{"compound": "S substituting for Ni at the (101) twin boundary in MnP-type NiSi", "system": "one solute atom per 1.01 nm²", "method": "RPBE", "remark": "not checked against measurements; the solute relaxes over 1 Å off that site", "E_seg,min (from a substitutional site in bulk NiSi, negative if bound) [eV]": -1.47}
{"compound": "S substituting for Si at the coincidence interface of Pnma NiSi(010) with two sheets of graphene", "system": "one solute atom per 1.13 nm², matched at 4:21 surface cells, rotated by 12.6°, graphene strained by 2.4% and 1%", "method": "RPBE+D4", "remark": "not checked against measurements; an idealized interface, with no sites tried inside the graphene", "E_seg,min (from a substitutional site in bulk NiSi, negative if bound) [eV]": -1.96}
{"compound": "S substituting for Ni at the coincidence interface of Pnma NiSi(010) with Ta-terminated WC-type TaN(0001)", "system": "solute on the most open Ni site, one per 1.42 nm², 5:19 cell match, 7.4° rotation, TaN strain 3.5% and -3%", "method": "r2SCAN meta-GGA", "remark": "not checked against measurements; an idealized interface, with no sites tried inside the TaN", "solute segregation energy, referenced to a substitutional site in bulk NiSi (negative values favour segregation) [eV]": -2.71}